{"formula": "amorphous InGaZnO4 generated with a cooling rate of 3 K/ps", "case": "O atom (neighbours Ga at 1.98 Å (which has 5 O), In at 2.16 Å (4 O), In at 2.22 Å (6 O), In at 2.32 Å (6 O)), defect-free, quenched sample 2, rearranged to a lower form, 1 eV broadening, energy scale calibrated to ZnO's measured peak", "xc": "r2SCAN with half a core hole", "remark": "not checked against measurements; a learned potential made the glass", "peak cross-section of the O K-edge absorption (1st of 2 peaks) [Mb]": 0.85, "peak cross-section of the O K-edge absorption (2nd of 2 peaks) [Mb]": 1.30}